First-principles data

GGA-PBEsol gives ordered In0.4Ga0.2Al0.4As in R3m an energy of formation of -0.29 eV/atom.
GGA-PBE predicts that Mg2Zn3CdO6 in Cm (remark: doubtful: it includes the strain energy of another functional's geometry) has an energy of formation of -1.66 eV/atom.
r²SCAN predicts that In5AlAs6 in Cm has an energy of formation of -0.42 eV/atom.
GGA-PBEsol predicts that In3Ga2AlAs3N3 in P3m1 has an energy of formation of -0.06 eV/atom.
GGA-PBE gives In3AsP2 in P4mm an energy of formation of -0.02 eV/atom.
PET-OMat-S (machine-learned potential) gives AgCuBr2 in R3m an energy of formation of -0.39 eV/atom.
PET-OMAD-S+D3(BJ) (machine-learned potential) gives palladium diphosphide in C2/c an energy of formation of -0.47 eV/atom.
r2SCAN+rVV10 gives La5Sn3I in P63/mcm (remark: doubtful: it includes the strain energy of another functional's geometry) an energy of formation of -1.08 eV/atom.
GGA-PBEsol gives ordered In0.4Ga0.2Al0.4P0.4As0.6 in Pm an energy of formation of -0.32 eV/atom.
optB88-vdW predicts that Al3As2P in Cc (remark: doubtful: it includes the strain energy of another functional's geometry) has an energy of formation of -0.66 eV/atom.
GGA-PBEsol gives Bi2NbVO8 in I-4m2 an energy of formation of -2.03 eV/atom.
optB88-vdW gives rock-salt TaC in Fm-3m (remark: doubtful: it includes the strain energy of another functional's geometry) an energy of formation of -0.68 eV/atom. In the lab, it shows a formation enthalpy of -34.3 kcal/mol (298 K).
DFT-LDA gives YAlO3 in R-3c an energy of formation of -3.78 eV/atom. As measured, YAlO3 (perovskite, Pnma) has a formation enthalpy of -1813.4 kJ/mol (298 K).
PET-OMat-S+D3(BJ) (machine-learned potential) predicts that ordered SnPtS3.5Se0.5 in Cm has an energy of formation of -0.50 eV/atom.
GGA-PBEsol predicts that Ta3V2C5 in Immm has an energy of formation of -0.58 eV/atom.
r²SCAN predicts that Sn2Ge2TeSe3 in Cm has an energy of formation of -0.24 eV/atom.
GGA-PBEsol predicts that scandium orthoaluminate in R32 (remark: doubtful: it includes the strain energy of another functional's geometry) has an energy of formation of -3.31 eV/atom.
rev-vdW-DF2 predicts that a sheet of HfTaSe2Te2 in Pm (1 layer) (remark: doubtful: it includes the strain energy of another functional's geometry) has an energy of formation of -0.69 eV/atom.
MACE-MPA-0 (machine-learned potential) gives Pt3Cu in Pmmm an energy of formation of -0.07 eV/atom.
GGA-PBE gives Nb4C4N in Cm an energy of formation of -0.30 eV/atom.
DFT-LDA predicts that HfSn3Se3S5 in Cm (remark: doubtful: it includes the strain energy of another functional's geometry) has an energy of formation of -0.69 eV/atom.
r²SCAN gives Hf3C2N in I4/mmm (remark: doubtful: it includes the strain energy of another functional's geometry) an energy of formation of -1.51 eV/atom.
DFT-LDA gives Ag3CrO4Br in P4/nmm an energy of formation of -1.08 eV/atom.
PET-OMat-S (machine-learned potential) gives La2Pt3AuSn4 in Amm2 an energy of formation of -0.77 eV/atom.
r²SCAN predicts that CuSn4 in Ccce has an energy of formation of 0.13 eV/atom.
MACE-MPA-0 (machine-learned potential) gives Ti2PtZn in P4mm an energy of formation of -0.52 eV/atom.
GGA-PBE gives hafnium dioxide in Pbca (remark: doubtful: it includes the strain energy of another functional's geometry) an energy of formation of -3.56 eV/atom. Experiment gives HfO2 (phase not stated) a formation enthalpy of -1113.7 kJ/mol, or -3.8476 eV/atom.
SevenNet-l3i5 (machine-learned potential) predicts that theta-aluminium oxide in C2/m has an energy of formation of -3.01 eV/atom. In experiments on Al2O3 (rhombohedral, R-3c), the formation enthalpy is -1675.7 kJ/mol (298 K).
MACE-MPA-0 (machine-learned potential) predicts that ScNbGa2 in P4/mmm has an energy of formation of -0.42 eV/atom.
r²SCAN gives K4AgAuAs2 in C2/m (remark: doubtful: it includes the strain energy of another functional's geometry) an energy of formation of -0.57 eV/atom.
GGA-PBE gives ordered AlP0.6As0.4 in R3m (remark: doubtful: it includes the strain energy of another functional's geometry) an energy of formation of -0.59 eV/atom.
GGA-PBE predicts that Ca3SiGe5 in R3 has an energy of formation of -0.44 eV/atom.